Computed values

At the r2SCAN+rVV10 level, K<sub>8</sub>AlSb<sub>4</sub> [No. 227] shows a band centre from the Fermi level (filled shells, Sb 5p) of -0.77 eV.
According to r2SCAN meta-GGA, K<sub>2</sub>Os<sub>3</sub>NbO<sub>12</sub> [No. 5] has a cohesive energy with spin-orbit coupling of 5.29 eV/atom.